Computed values

Within r2SCAN+rVV10, WSBr [F-43m] is found to have a shear modulus of 43 GPa and a Young's modulus of 107 GPa.

Hf2Ta2O9 [Amm2] was studied in r²SCAN, where its shear modulus equals 54 GPa and its Young's modulus equals 150 GPa.

Cd3SeS2 [I4/mmm] was studied in r2SCAN+rVV10, where its shear modulus equals 39 GPa and its Young's modulus equals 100 GPa.

CdGa4As2Se4 [C222] was studied in r2SCAN+rVV10, where its shear modulus equals 27 GPa and its Young's modulus equals 68 GPa.